Computed values

| compound | symmetry | case | functional | remark | net spin moment [μB per atom] |
|---|---|---|---|---|---|
| PtV2Se6 | C2/m | ultrathin sheet, 1 layer | rVV10 | - | 0.2 |
| V3S4 | C2/m | - | HSE06 | not the ground state | 0.3 |
| Hf2CoNi6 | - | (001) slab, about 12 Å thick (on the ordered crystal's own axes), with Pt for the outermost Ni | HSE06 | - | 0.4 |
| Fe9Mo3Co2 | Amm2 | - | PBEsol | - | 1.5 |
| scheelite-type erbium vanadate(001) surface | - | 8.3 Å film | HSE06 | - | 0.5 |
| VIrGa(10-10) surface | P-62m | 6.2 Å film | HISS | - | 0.7 |
| IrPt | - | (001) slab, about 8 Å thick, with Co for the outermost Ir | LDA | - | 0.5 |
| ScCoPt2 | P4/mmm | - | r2SCAN | - | 0.4 |
| Fe2Ni | Pnma | - | BLYP | - | 2.0 |
| NbCo2(10-10) surface | P63/mmc | 12.2 Å film | PBEsol | - | 0.1 |
| ScInCrF6 | C2 | - | PBEsol | - | 0.4 |
| FeCo2B | - | (010) slab, about 10 Å thick, with Pd for the outermost Co | HSEsol | - | 1.2 |
| GdZnPO(11-20) surface | R-3m | 9.7 Å film | PBEsol | - | 1.8 |
| FeCoNi3Pt3 | C2/m | - | PBEsol | - | 1.0 |
| ordered VSe0.75S1.25 | Cm | - | OFR2 | - | 0.3 |
| Mn3Sb | - | (111) slab, about 9 Å thick, with Fe for the outermost Mn | HSE06 | - | 2.4 |
| Fe7InN2 | Fm-3m | - | BEEF-vdW | - | 1.6 |
| Cr3Pt5 | Cmmm | - | HSE06 | - | 1.3 |
| Fe5Co2Ni5 | C2/m | - | r2SCAN | - | 1.8 |
| CaNi3 | R-3m | - | PBEsol | doubtful | 0.2 |
| CoNiCu2(11-20) surface | P-6m2 | 6.2 Å film | HSE06 | doubtful: the cells may be in different spin or electronic states, so their differences needn't come from the stated change | 0.7 |
| CoPt2Ni4 | P-1 | - | HSE06 | - | 0.9 |
| V4FeCo3Pt2Ni6 | C2 | - | r2SCAN | - | 0.8 |
| vanadium(II) sulfide(11-20) surface | P-6m2 | 10.9 Å film | LDA | - | 0.2 |